Simulation summary

SiH₂OC(CH₃)(CHC(CH₃)(O)) on the Si-termination of CoSi₂(111)
functional: rev-vdW-DF2
remark: this method missed its lab check
formation energy (gas-phase reference states: CH₄, H₂O, SiH₄, H₂): 3.22 eV

interstitial O in amorphous InGaZnO4 of low density (5.53 g/cm³), at a site where it rests at charge 0 as a peroxide ion, with O bonded to Zn at 2.06 Å, Ga at 2.23 Å, In at 2.43 Å, and O bonded to Zn at 2.03 Å, In at 2.19 Å, Fermi level at the conduction band minimum, against ½O2
functional: HISS
remark: a learned potential made the glass; not checked against measurements, and a related check on crystals missed; one site in one model
formation energy in charge state 0: 0.87 eV
formation energy in charge state -2: -1.85 eV

Al(CH₃)₃Br on Al/Sc-terminated Al₃Sc(111)
functional: optB88-vdW//rev-vdW-DF2
remark: the same calculation in rev-vdW-DF2 missed its lab check; an adsorbate has partly split
formation energy relative to Al(s), HBr(g), CH₄(g) and H₂(g): -0.86 eV

atomic oxygen adsorbed on iridium (111) with CO preadsorbed at 5.8 per nm², periodic surface cell of 1.03 square nanometres
functional: r2SCAN+rVV10//rev-vdW-DF2
remark: the same calculation in rev-vdW-DF2 missed its lab check on clean surfaces
formation energy w.r.t. H₂O(g) + H₂(g): 0.47 eV
adsorption energy relative to that on the clean surface (positive = destabilized): 0.04 eV

N(CH₃)₂ on Ru(0001)
functional: RPBE//rev-vdW-DF2
remark: the same calculation in rev-vdW-DF2 missed its lab check
formation energy E_f with respect to gaseous CH₄, NH₃ and H₂: 2.27 eV

Si vacancy near the Si₄O₅N₂/Si(001) interface, 0.6 Å into the Si from interface 2, at a site bonded to 2 O + 2 Si, Fermi level at the VBM of Si, against Si
functional: HSE06
remark: one site in one model; a nearby site is lower; a lower state of another sort isn't counted; the defect moves or rebonds away from this site; includes a wider rearrangement of the stack; probably a metastable form; not checked against measurements
defect formation energy in charge state -2: 5.13 eV

atomic H coadsorbed with 6.2 preadsorbed I atoms per nm² on Mo(110), periodic surface cell of 1.12 square nanometres
functional: optB88-vdW//rev-vdW-DF2
remark: the same calculation in rev-vdW-DF2 missed its lab check on clean surfaces
formation energy E_f with respect to gaseous H₂: -0.55 eV
adsorption energy relative to that on the clean surface (positive = destabilized): 0.12 eV

SiHOCH3 adsorbed on Si-terminated ZrSi2(021) (axes c < a < b)
functional: RPBE//rev-vdW-DF2
remark: the same calculation in rev-vdW-DF2 missed its lab check
formation energy (gas-phase reference states: CH₄, H₂O, SiH₄, H₂): 0.62 eV

CH₂C adsorbed on δ-Ni₂Si(100) (b < a < c setting) with Ni termination
functional: rev-vdW-DF2
remark: this method missed its lab check
formation energy w.r.t. CH₄(g) + H₂(g): 2.35 eV

O₂_i molecule in a-In-Ga-Zn-O at an In:Ga:Zn atomic ratio of 4:1:1, site: beside a void, species at charge 0: triplet O₂, metal bonds: Zn at 2.33 Å for one O and none for the other, Fermi level: CBM, reference: O₂ gas
functional: r2SCAN
remark: a learned potential made the glass; not checked against measurements, and a related check on crystals missed; without dispersion; one site in one model
formation energy in charge state 0: 0.60 eV
formation energy in charge state -1: 0.47 eV
formation energy in charge state -2: 0.21 eV

TaCl/ε-TaN(101̄1) (N-terminated surface)
functional: rev-vdW-DF2
remark: this method missed its lab check
ΔE_f (vs. Ta(s), HCl(g), H₂(g)): -1.39 eV

PF₂ on Rh(211)
functional: r2SCAN+rVV10//rev-vdW-DF2
remark: the same calculation in rev-vdW-DF2 missed its lab check; the slab's lower magnetic state isn't used
formation energy E_f with respect to gaseous HF, PH₃ and H₂: -3.26 eV

iPr-amd adsorbed on Al/Co-terminated CoAl(110), iPr-amd: N,N'-diisopropylacetamidinate
functional: optB88-vdW//rev-vdW-DF2
remark: the same calculation in rev-vdW-DF2 missed its lab check
formation energy E_f with respect to gaseous CH₄, NH₃ and H₂: 5.01 eV

CHCHCHC adsorbed on Al-terminated γ-TiAl(110)
functional: rev-vdW-DF2
remark: this method missed its lab check
formation energy w.r.t. CH₄(g) + H₂(g): 3.75 eV

NiCp adsorbed on Al/Ni-terminated NiAl(110) precovered with 0.6 Ni(Cp) per nm², periodic surface cell of 1.64 square nanometres
functional: rev-vdW-DF2
remark: this method missed its lab check on clean surfaces
ΔE_f (vs. Ni(s), CH₄(g), H₂(g)): 5.01 eV

Mo₂N(001) slab (β phase, Mo/N termination) with Mo(HCl)(NH)Cl₂ adsorbed
functional: rev-vdW-DF2
remark: this method missed its lab check; some starts fell apart, so it may be short-lived
formation energy relative to Mo(s), HCl(g), NH₃(g) and H₂(g): -3.67 eV